{"compound": "GeSeSnTe", "space_group": "R3m", "method": "PBEsol", "a-axis length [angstrom]": 4.175, "cell parameter along the c axis [angstrom]": 20.85, "crystal density [g/cm³]": 6.301, "average nearest-neighbour interatomic distance [angstrom]": 2.852, "smallest interatomic separation [angstrom]": 2.851}
{"compound": "WGeSi", "space_group": "Cm", "system": "Bi substituting for Si (next to 5 Ge and 5 W), 1 in 12", "method": "r2SCAN", "a-axis length [angstrom]": 8.716, "cell parameter along the b axis [angstrom]": 3.294, "cell parameter along the c axis [angstrom]": 12.78, "doped-site bond distance d_avg, averaged over the 10 nearest neighbours [angstrom]": 2.802, "volumetric strain based on volume per atom [%]": 2.799}
{"compound": "Hf8C5", "space_group": "R-3m", "system": "W substituting for Hf (3-fold site), 1 in 16", "method": "PBE", "a-axis length [angstrom]": 6.531, "cell parameter along the c axis [angstrom]": 15.96, "doped-site bond distance d_avg, averaged over the 3 nearest neighbours [angstrom]": 2.142, "volumetric strain based on volume per atom [%]": -1.603}
{"compound": "C54 Ge₂Ti", "space_group": "Fddd", "system": "Ta_Ti, 25% Ta", "method": "r2SCAN", "a-axis length [angstrom]": 5.030, "cell parameter along the b axis [angstrom]": 8.627, "cell parameter along the c axis [angstrom]": 8.772, "doped-site bond distance d_avg, averaged over the 10 nearest neighbours [angstrom]": 2.795, "volumetric strain based on volume per atom [%]": 0.295}